monoclinic HfO2 in P21/c, interstitial F, charge -1 | DFT-PBEsol | F self-force constant along the softest principal axis: 4.1 eV/Å² | on-site IFC of F (intermediate axis): 11.0 eV/Å² | on-site force constant of F along the stiffest direction: 16.0 eV/Å²